First-principles data

HSE06 ΔSCF on r2SCAN geometries gives a Zn atom (neighbours O at 1.97, 2.05, 2.14, 2.17 and 2.17 Å; nearest metal Zn at 2.78 Å) in amorphous In-Zn oxide (In:Zn = 1:3) (defect-free, quenched sample 1) (remark: not checked against measurements; a learned potential made the glass) a core-level Zn 2p binding-energy shift (relative to its element's mean in the defect-free film) of -0.15 eV.
r2SCAN ΔSCF predicts that a Zn atom (neighbours O at 1.85, 1.96 and 2.03 Å; H at 1.71 Å; nearest metal Zn at 2.50 Å; 1.71 Å from the defect) at an O vacancy holding two H (charge 0; as two H on metals; the missing O was bonded to 1 In and 3 Zn; nearest metals Zn at 1.9 Å, In at 2.0 Å, Zn at 2.1 Å, Zn at 2.9 Å and Zn at 3.1 Å) in low-density a-InGaZnO$_{4}$ (ρ = 4.75 g/cm³) (remark: not checked against measurements; a learned potential made the glass) has a core-level Zn 2p binding-energy shift (relative to its element's mean in the defect-free film) of -0.50 eV.
HSE06 ΔSCF on r2SCAN geometries predicts that a Zn atom (neighbours O at 1.93, 1.95 and 1.97 Å; H at 1.71 Å; nearest metal Zn at 2.77 Å; 1.71 Å from the defect) at interstitial H (charge -1; as H on metal; nearest metals Zn at 1.7 Å, Zn at 1.7 Å, In at 2.7 Å, In at 3.2 Å and Zn at 3.4 Å) in amorphous multicomponent oxide with In, Ga and Zn cations in a mole ratio of 2:1:2 (remark: not checked against measurements; a learned potential made the glass; usually not the lowest form at this charge; without the cell's charged background, about 0.2 eV higher per unit of positive charge) has a core-level Zn 2p binding-energy shift (relative to its element's mean in the defect-free film) of -0.78 eV.
HSE06 ΔSCF on r2SCAN geometries predicts that a Zn atom (neighbours O at 1.91, 2.02 and 2.03 Å; H at 1.67 Å; nearest metal Zn at 2.86 Å; 1.67 Å from the defect) at an O vacancy holding two H (charge 0; as two H on metals; the missing O was bonded to 1 Ga and 2 Zn; nearest metals Zn at 1.8 Å, Zn at 1.9 Å, Ga at 2.4 Å, Zn at 3.3 Å and Ga at 3.3 Å) in amorphous multicomponent oxide with In, Ga and Zn cations in a mole ratio of 1:1:4 (remark: not checked against measurements; a learned potential made the glass) has a core-level Zn 2p binding-energy shift (relative to its element's mean in the defect-free film) of 0.48 eV.
HSE06 ΔSCF on r2SCAN geometries gives a Zn atom (neighbours O at 1.80, 1.88 and 1.98 Å; nearest metal Zn at 2.71 Å; 2.51 Å from the defect) at an O vacancy (charge +2; the missing O was bonded to 2 Ga and 2 Zn; nearest metals Ga at 1.8 Å, Ga at 2.4 Å, Zn at 2.5 Å, Zn at 2.8 Å and Zn at 2.8 Å) in non-crystalline Ga-Zn oxide of metal composition Ga:Zn = 1:1 (remark: not checked against measurements; a learned potential made the glass; includes a lasting rearrangement of the glass; without the cell's charged background, about 0.2 eV higher per unit of positive charge) a core-level Zn 2p binding-energy shift (relative to its element's mean in the defect-free film) of 0.46 eV.
HSE06 ΔSCF on r2SCAN geometries predicts that a Zn atom (neighbours O at 1.87, 1.97, 1.99 and 2.00 Å; nearest metal Zn at 3.08 Å; 2.41 Å from the defect) at interstitial H (charge +1; as a hydroxyl; nearest metals Zn at 2.4 Å, In at 2.4 Å, Zn at 2.5 Å, Zn at 2.7 Å and Zn at 2.7 Å) in amorphous multicomponent oxide with In, Ga and Zn cations in a mole ratio of 1:3:2 (remark: not checked against measurements; a learned potential made the glass; without the cell's charged background, about 0.2 eV higher per unit of positive charge) has a core-level Zn 2p binding-energy shift (relative to its element's mean in the defect-free film) of -0.04 eV.
r2SCAN ΔSCF gives a Zn atom (with a share of the trapped electrons; neighbours O at 1.95 and 1.96 Å; nearest metal Zn at 2.59 Å; 1.35 Å from the defect) at an O vacancy (charge 0; the missing O was bonded to 1 In and 3 Zn; nearest metals Zn at 1.4 Å, Zn at 1.8 Å, Zn at 1.9 Å, In at 2.3 Å and Zn at 3.0 Å) in non-crystalline In-Zn oxide of metal composition In:Zn = 1:1 (remark: not checked against measurements; a learned potential made the glass) a core-level Zn 2p binding-energy shift (relative to its element's mean in the defect-free film) of 0.35 eV.
LAK ΔSCF on r2SCAN geometries gives the nearest metal to an H on metal at an O vacancy holding two H (charge +2) in amorphous multicomponent oxide with In, Ga and Zn cations in a mole ratio of 1:1:2 (remark: not checked against measurements; a learned potential made the glass; without the cell's charged background, about 0.2 eV higher per unit of positive charge; some sites include a lasting rearrangement of the glass) a core-level Zn 2p binding-energy shift (relative to its element's mean in the defect-free film, mean over 4 sites where that is Zn) of 0.35 eV, a core-level Zn 2p binding-energy shift (relative to its element's mean in the defect-free film, lowest of 4 sites where that is Zn) of -0.04 eV and a core-level Zn 2p binding-energy shift (relative to its element's mean in the defect-free film, highest of 4 sites where that is Zn) of 0.57 eV.
HSE06 ΔSCF on r2SCAN geometries gives a Zn atom (neighbours O at 1.83, 1.85 and 1.91 Å; nearest metal Zn at 3.07 Å; 2.56 Å from the defect) at an O vacancy (charge +2; the missing O was bonded to 1 Ga and 3 Zn; nearest metals Zn at 2.2 Å, Ga at 2.5 Å, Zn at 2.6 Å, Zn at 2.7 Å and Zn at 3.4 Å) in amorphous In-Ga-Zn oxide (In:Ga:Zn = 1:3:6) (remark: not checked against measurements; a learned potential made the glass; without the cell's charged background, about 0.2 eV higher per unit of positive charge) a core-level Zn 2p binding-energy shift (relative to its element's mean in the defect-free film) of 0.70 eV.
HSE06 ΔSCF predicts that a Zn atom (bonded to 5 O at 2.00 to 2.28 Å; 3.8 Å into the amorphous InGaZnO4 from the interface) in a stack of a-HfO$_{2}$ on a-InGaZnO$_{4}$ (remark: atoms' shifts narrowly missed their lab check; one small model of the interface) has a core-level Zn 2p binding-energy shift (relative to the mean line inside the amorphous InGaZnO4) of 0.15 eV.
r2SCAN ΔSCF gives a Zn atom (with a share of the trapped electrons; neighbours O at 2.02, 2.10 and 2.18 Å; nearest metal Zn at 2.57 Å; 1.58 Å from the defect) at an O vacancy (charge 0; the missing O was bonded to 2 In and 2 Zn; nearest metals Zn at 1.6 Å, Zn at 1.9 Å, In at 2.1 Å, In at 2.5 Å and Ga at 3.4 Å) in amorphous In-Ga-Zn oxide (In:Ga:Zn = 2:1:1) (remark: not checked against measurements; a learned potential made the glass) a core-level Zn 2p binding-energy shift (relative to its element's mean in the defect-free film) of 0.24 eV.
HSE06 ΔSCF on r2SCAN geometries predicts that a Zn atom (neighbours O at 1.92, 1.96 and 1.99 Å; H at 1.69 Å; nearest metal Ga at 2.91 Å; 1.69 Å from the defect) at an O vacancy holding one H (charge -1; as H on metal; the missing O was bonded to 1 Ga and 3 Zn; nearest metals Zn at 1.7 Å, Zn at 1.8 Å, Zn at 2.3 Å, Ga at 2.8 Å and In at 3.5 Å) in amorphous multicomponent oxide with In, Ga and Zn cations in a mole ratio of 1:2:1 (remark: not checked against measurements; a learned potential made the glass; metals trap two of the electrons, and in HSE06 such forms are almost never as stable as charge +1; without the cell's charged background, about 0.2 eV higher per unit of positive charge) has a core-level Zn 2p binding-energy shift (relative to its element's mean in the defect-free film) of 0.27 eV.
HSE06 ΔSCF predicts that a Zn atom (bonded to 4 O at 1.87 to 2.27 Å; 0.8 Å into the amorphous InGaZnO4 from the interface) in a stack of amorphous SiO2 on amorphous InGaZnO4 (model 2) (remark: atoms' shifts narrowly missed their lab check; one small model of the interface) has a core-level Zn 2p binding-energy shift (relative to the mean line inside the amorphous InGaZnO4) of 0.45 eV.
r2SCAN ΔSCF gives a Zn atom (neighbours O at 1.92, 1.98, 2.01 and 2.49 Å; H at 1.68 Å; nearest metal Ga at 2.87 Å; 1.68 Å from the defect) at interstitial H (charge -1; as H on metal; nearest metals Zn at 1.7 Å, Ga at 1.7 Å, Ga at 3.1 Å, Ga at 3.4 Å and Zn at 3.5 Å) in amorphous multicomponent oxide with In, Ga and Zn cations in a mole ratio of 2:2:1 (remark: not checked against measurements; a learned potential made the glass; usually not the lowest form at this charge; without the cell's charged background, about 0.2 eV higher per unit of positive charge) a core-level Zn 2p binding-energy shift (relative to its element's mean in the defect-free film) of -0.07 eV.
HSE06 ΔSCF on r2SCAN geometries predicts that Cu on Zn's site next to interstitial H in wurtzite ZnO (P63mc) (charge 0, atom: Zn with 4 O at 1.96 to 1.99 Å and 1 Cu at 2.67 Å, 2.7 Å from the defect) (remark: such values missed their lab check, which had only other elements) has a core-level Zn 2p binding-energy shift (relative to the perfect crystal) of -0.04 eV.
r2SCAN ΔSCF predicts that a Zn atom (neighbours O at 1.93, 1.94, 2.02 and 2.04 Å; nearest metal In at 3.08 Å) in non-crystalline In-Zn oxide of metal composition In:Zn = 5:1 (defect-free, quenched sample 1) (remark: not checked against measurements; a learned potential made the glass) has a core-level Zn 2p binding-energy shift (relative to its element's mean in the defect-free film) of 0.16 eV.